gaseous Rh(Me-amd)(C2H4), name: (N,N'-dimethylacetamidinato)(ethylene)rhodium / binary-encounter-Bethe (BEB) theory on G0W0 levels//ωB97X-D3(BJ) (remark: not checked against measurements) / total electron-impact ionization cross section at 50 eV 29.4 Å² / total electron-impact ionization cross section at 70 eV 30.8 Å² / total electron-impact ionization cross section at 100 eV 29.8 Å² / total electron-impact ionization cross section at 200 eV 23.7 Å² / total electron-impact ionization cross section at 500 eV 13.9 Å² / total electron-impact ionization cross section at 1000 eV 8.44 Å²
c-BN, Ti interstitial defect (Ti_i), neutral / PBEsol (remark: from a small supercell, whose images affect the defect strongly) / distance from Ti to each of its 4th through 6th closest N neighbors 2.04 Å / radial spring constant between titanium and the 4th to 6th closest nitrogen atoms 12.7 eV/Å²
hydroxylated wurtzite ZnO(0001), with 5.6 bridging OH per nm², surface Zn atom (bonded to 4 O; 1.3 Å below the adsorbate-free surface's top heavy atom; one of 2 alike) beside intact adsorbed AlCl3, coverage 0.92 per nm² / r²SCAN+rVV10 (remark: the slab has an unscreened polarization field; partly dissociated, with a bond stretched by over 18%; at best metastable, as a reacted form is lower; a bond of the surface opens) / smallest bonded Zn–O distance 1.96 Å / Zn-O bond length (max) 2.08 Å
the product complex of the gas-phase protolysis Rh(Me-amd)(CO)2 + PH3 → Rh(PH2)(CO)2 + HMe-amd, singlet; HMe-amd: N,N'-dimethylacetamidine, Me-amd: N,N'-dimethylacetamidinate / ωB97X-D3(BJ) / entropy with respect to the infinitely separated reactants (298 K, 1 bar) -144.2 J/(mol K) / length of the extra carbon-phosphorus bond connecting the two reaction partners 2.93 Å / MBO of the extra C–P bond between the two reactants 0.13 / sum of Hirshfeld charges on the atoms of the first reactant 0.15 e
c-BAs, vanadium atom occupying a B lattice site, in its lowest form at each charge / DD-r²SCAN (remark: not checked against measurements) / isotropic elastic dipole in charge state 0 (positive for lattice expansion) 16.2 eV
N on O's site with added H near the interface of amorphous SiO2 on amorphous InGaZnO4 (model 2), 6.4 Å into the amorphous InGaZnO4 from interface 1 / HISS (remark: one site in one model; includes a wider rearrangement of the stack; an unsure charge correction; its depth differs with its charge; the same calculation in HSE06 missed its lab check) / Fermi level above the amorphous InGaZnO4 VBM at which charge states +6 and +5 have equal formation energy 1.20 eV / Fermi level above the amorphous InGaZnO4 VBM at which charge states +5 and 0 have equal formation energy 2.08 eV
gas-phase dissociative ionization e⁻ + GeH3(NMe2) → GeH3 + NMe2⁺ (rearranged) + 2 e⁻ / ωB97M-V//ωB97X-D3(BJ) (remark: not checked against measurements) / thermochemical reaction threshold ΔE(0 K) 8.73 eV
As substituting for Si at the coincidence interface of Si-terminated CoSi2(111) with bcc Ta(110), one solute atom per 1.22 nm², matched at 5:8 surface cells, rotated by 24.7°, Ta strained by 0.5% and -1.5% / PBEsol (remark: the same calculation in r2SCAN missed its lab check; an idealized interface, with no sites tried inside the Ta; the conductor would break within itself first) / free-surface minus interface segregation energy per solute atom (Rice-Wang, negative = embrittling), with the solute on the Ta fracture surface -0.84 eV
a-GaZnO (Ga:Zn = 1:5), Zn atom (bonded to 4 O; 3.09 Å from the defect) at interstitial H (charge -1; as H on metal; nearest metals Zn at 1.6 Å, Zn at 1.7 Å, Zn at 3.1 Å, Zn at 3.5 Å and Ga at 3.5 Å) / HSE06 on r²SCAN geometries (remark: such values missed their lab check; a learned potential made the glass; usually not the lowest form at this charge; includes a lasting rearrangement of the glass) / ⁶⁷Zn quadrupolar coupling constant C_Q -17.6 MHz
the gas-phase reaction CH3CH2NCH2 → CH2NCH2 + CH3 / PBE0-D3(BJ) (remark: not checked against measurements) / ΔH_298K of reaction 310.7 kJ/mol / reaction entropy at 298 K and 1 bar 153 J/(mol K)
monoclinic HfO2, F–Sn defect pair (F_O–Sn_Hf), charge 0, spin 1/2, on the O site with 3 Hf at a mean 2.08 Å, about C1 symmetry, nucleus: O with 3 Hf at 2.13 to 2.21 Å and 1 Sn at 2.21 Å, 2.21 Å from the atom with the most spin / HSE06 (remark: this charge is never the stable one) / principal component of A(¹⁷O) with the smallest absolute value -81.6 MHz / principal component of A(¹⁷O) with the second-largest magnitude -82.1 MHz / ¹⁷O principal hyperfine coupling constant (largest in magnitude) -121 MHz / core-polarisation term of the isotropic ¹⁷O HFCC 9.41 MHz
antipolar o-HfO2 (Pbca) with 3.12% Be cation substitution compensated by 1.56% vacancies on the O sublattice, clamped to the polar phase's (111) plane at -2% biaxial strain, in its own lowest orientation, one quasi-random Hf31BeO63 cell / PBEsol (remark: not checked against measurements) / shortest edge length of the pseudo-cubic unit cell 4.971 Å / intermediate pseudocubic lattice constant 4.997 Å / largest pseudocubic lattice parameter 5.181 Å
GaP (No. 216), H interstitial at the P-core 30° Shockley partial dislocation, Burgers vector 1/6⟨112⟩, line along ⟨110⟩, glide plane (111), core structure: glide set, with its core atoms paired along the line, one defect per 15.4 Å of line / HSE06 on r²SCAN geometries (remark: the same calculation in r2SCAN missed its lab check in Si; includes the potential of a charged line, which depends on the cell) / dislocation binding energy with the Fermi level at the middle of the band gap, positive if attractive, defect charge +1 in the bulk and -1 at the dislocation core 1.74 eV / binding energy to the dislocation in charge state +1 (positive = attractive) 0.32 eV / binding energy to the dislocation in charge state -1 (positive = attractive) 2.12 eV
planar-constrained hexagonal h-AlN with 8.33% of the cations replaced by Zn and 8.33% by Ti, clamped to the wurtzite phase's (0001) plane at -1% biaxial strain, one quasi-random Al40Zn4Ti4N48 cell / HSE06 on r²SCAN+rVV10 geometries (remark: not checked against measurements) / relative energy with respect to the wurtzite film 427.4 meV per formula unit
a-GaZnO (Ga:Zn = 1:1), O atom (bonded to 1 Ga and 3 Zn; 2.77 Å from the defect) at interstitial H (charge +1; as a hydroxyl; nearest metals Zn at 2.3 Å, Ga at 2.3 Å, Zn at 2.4 Å, Ga at 2.6 Å and Ga at 2.6 Å) / r2SCAN (remark: such values missed their lab check; a learned potential made the glass) / electric quadrupole coupling constant C_Q of the O-17 nucleus -3.34 MHz / asymmetry parameter η of the electric field gradient tensor 0.13
Si (No. 227), V interstitial at the perfect screw (0°) dislocation, Burgers vector 1/2⟨110⟩, line along ⟨110⟩, core structure: glide set, reconstructed with a double period, one defect per 15.4 Å of line / r2SCAN / dNN(V), bulk, q = +1 2.47 Å / Löwdin atomic charge on V in the bulk (q = +1) 0.61 e / Hirshfeld magnetic moment of V in the bulk in charge state +1 2.41 μ_B
hydroxylated hexagonal La2O3(0001) (10.0 OH/nm²), C atom (bonded to H, O and 2 C) of intact adsorbed iPrOH, coverage 0.83 per nm² / r²SCAN on r²SCAN+rVV10 geometries (remark: one of several forms of this termination; the surface is metastable, as it has a lower form) / Bader charge on C in the ground state 0.58 e
decomposition of RuF5* to RuF4* + F* over aluminum-terminated RuAl(100) with preadsorbed ruthenium (22.3 atoms/nm²), 1.07 nm² cell / harmonic transition-state theory on rev-vdW-DF2 (remark: this method missed its lab check on clean surfaces' barriers; the layer rearranges into a lower form than its reference; an adsorbed state may be short-lived; it may split as it lands; the layer has a lower arrangement that the search missed; counts from the reactant's rearranged layer; the layer is metastable; may be too fast, as any rise to the separated fragments isn't counted; further bonds break past the saddle) / log10(k1/s⁻¹), forward step, T = 200 °C 3.9 / log10(k1/s⁻¹), forward step, T = 300 °C 5.5 / log10(k1/s⁻¹), forward step, T = 400 °C 6.6
GeSe2 (amorphous), one triplet O2 molecule, at one cell's bottleneck, in a ring of 10 Ge and 10 Se atoms, centred 2.5 Å from the nearest atom of the undisturbed glass, closest contact O to Se 2.89 Å / r²SCAN+rVV10 (remark: a learned potential made the glass; the search can miss sites where the gas takes an electron or reacts; the top is approximate, as no saddle converged) / jump length across the barrier 6.4 Å / largest net host-atom displacement for the hop across the barrier 0.2 Å / Em of that single hop from its higher-energy site (coarser settings) 0.44 eV / energy barrier for that single jump from its lower-energy side at coarser settings 0.48 eV
hydroxylated α-cristobalite SiO2(101) with 4.9 single silanols per nm², reaction O-Co(MeCp)* + H2O → O-Co(OH)* + MeCpH (co-reactant's ligand exchange; following O-H* + Co(MeCp)2 → O-Co(MeCp)* + MeCpH; the grafted Co is bonded to one O and one OH of the surface), 1.63 nm² cell / rev-vdW-DF2//r²SCAN+rVV10 (remark: r2SCAN+rVV10 missed its lab check on barriers; a higher saddle may lie on the way; a spin crossing wasn't calculated; the reference surface relaxed to a lower form) / Ea (relative to the adsorbed state) 1.59 eV / ETS − E(separated reactants) 0.31 eV / Ea,rev (from adsorbed products) 0.74 eV / energetic span of the reaction path, desorption included (largest rise from any state to a later one) 2.00 eV
a-Ga2O3, Ga atom (bonded to 5 O; to 4 O without the defect; 2.69 Å from the defect) at interstitial H (charge +1; as a hydroxyl; nearest metals Ga at 2.4 Å, Ga at 2.5 Å, Ga at 2.7 Å, Ga at 3.0 Å and Ga at 3.5 Å) / HSE06 on r²SCAN geometries (remark: such values missed their lab check; a learned potential made the glass; includes a lasting rearrangement of the glass; the sign means little, as η is near 1) / NQCC C_Q for Ga-71 15.1 MHz
cubic Sc2O3 (No. 206), Pd atom occupying a Sc lattice site (Pd_Sc), on the 8a site with 6 O neighbours at a mean 2.12 Å / DD-RSH-CAM / dNN(Pd–O) at q = +1 2.00 Å / magnitude of the Pd displacement from its lattice site for defect charge +1 0.00 Å / dNN(Pd–O) at q = 0 2.04 Å / magnitude of the Pd displacement from its lattice site for defect charge 0 0.00 Å / dNN(Pd–O) at q = -1 2.24 Å / magnitude of the Pd displacement from its lattice site for defect charge -1 0.00 Å
vapor-phase ZrCl3(NiPr2) splitting into neutral ZrCl3 and NiPr2 fragments / ωB97M-V//ωB97X-D3(BJ) (remark: not checked against measurements) / BDE(0 K) 3.94 eV
cyclo[CCHCH(O)CHCH]* + * → cyclo[CCCHCH(O)CH]* + H* over Ir(100) / harmonic transition-state theory on r²SCAN+rVV10//rev-vdW-DF2 (remark: the same calculation in rev-vdW-DF2 missed its lab check on barriers) / log10(k1/s⁻¹), forward step, T = 200 °C 9.2 / log10(k1/s⁻¹), forward step, T = 300 °C 9.9 / log10(k1/s⁻¹), forward step, T = 400 °C 10.4 / common logarithm of the rate constant of the back reaction in s⁻¹ per site, at 300 °C and unit coverages 7.6
cubic In2O3, Hf–O defect pair (Hf_In–O_i), charge 0, spin 1/2, on the In site with 6 O at a mean 2.19 Å, about C1 symmetry, nucleus: In with 6 O at 2.10 to 2.23 Å, 2.1 Å from the atom with the most spin / DD-PBE0 on HSE06 geometries (remark: this charge is never the stable one; the isotropic part lacks core polarization) / Fermi contact hyperfine parameter a of ¹¹⁵In -65.9 MHz / axial component of the ¹¹⁵In hyperfine tensor, (A∥ − a_iso)/2 -1.69 MHz
gaseous AlCl(NH3), name: amminechloroaluminium / binary-encounter-Bethe (BEB) theory on G0W0 levels//ωB97X-D3(BJ) (remark: this method missed its lab check) / total electron-impact ionization cross section at the peak 11.0 Å²
Ge, Nb on a lattice site (Nb_Ge), at the measured lattice, charge -1, spin 1, about Td symmetry, nucleus: Ge with 4 Ge at 2.44 to 2.45 Å, 4.04 Å from the atom with the most spin, mean of 12 alike / PBEsol on HSE06 geometries (remark: the isotropic part lacks core polarization) / ⁷³Ge isotropic HF parameter a -10.9 MHz / b(⁷³Ge) (hyperfine tensor with A∥ = a + 2b) -0.25 MHz
the aqueous oxidation of the Si-Si bond of SiF3-SiH3 (a cluster model of silicon) by peracetic acid with HF, 3 further explicit waters, etchant at 1 mol/L, its parts already together, multistep oxidation / r²SCAN-D4/SMD//B3LYP-D4 (remark: this method missed its lab check; the change with temperature is unreliable) / log10 of the Eyring rate constant per bond (s⁻¹) at 80 °C and 1 M preassociated etchant 8.1
reaction SiH3N(CH3)2* → N(CH3)2* + SiH3* on Ru/Si-terminated CsCl-type RuSi(110) precovered with 2.1 tmm per nm², 0.97 nm² cell, tmm: trimethylenemethane / harmonic transition-state theory on r²SCAN+rVV10//rev-vdW-DF2 (remark: the same calculation in rev-vdW-DF2 missed its lab check on clean surfaces' barriers; an adsorbed state may be short-lived; it may split as it lands; the layer rearranges into a higher form than its reference, and a lower one may exist; only an estimate, as no saddle converged; may be too fast, as any rise to the separated fragments isn't counted) / log10(k1/s⁻¹), forward step, T = 200 °C -6.4 / log10(k1/s⁻¹), forward step, T = 300 °C -3.1 / log10(k1/s⁻¹), forward step, T = 400 °C -0.8
Ta2C (No. 164), vacancy-mediated migration of Pt, on Ta's site, paired with a vacancy of Ta / RPBE on r²SCAN geometries (remark: the same calculation in r2SCAN missed its lab check) / Q at fixed vacancy concentration 1.90 eV
amorphous mixed oxide of indium, gallium and zinc in the atomic proportions 2:3:1, O atom (of a hydroxyl; neighbours Ga at 1.93 Å (which has 4 O), Ga at 2.17 Å (5 O); H at 0.971 Å; 0.97 Å from the defect) at interstitial H (charge +1; as a hydroxyl; nearest metals Ga at 2.4 Å, Ga at 2.7 Å, Ga at 2.7 Å, Ga at 3.4 Å and In at 3.5 Å) / HSE06 ΔSCF on r²SCAN geometries (remark: a learned potential made the glass; without the cell's charged background, about 0.2 eV higher per unit of positive charge) / O 1s BE shift vs. mean O BE of the defect-free film 2.18 eV
amorphous In-Ga-Zn oxide (In:Ga:Zn = 3:1:1), O atom (bonded to 2 In and 1 Ga at 1.93 to 2.19 Å), defect-free, quenched sample 7 / LAK on r²SCAN geometries (remark: such values missed their lab check; a learned potential made the glass) / electric quadrupole coupling constant C_Q of the O-17 nucleus 4.10 MHz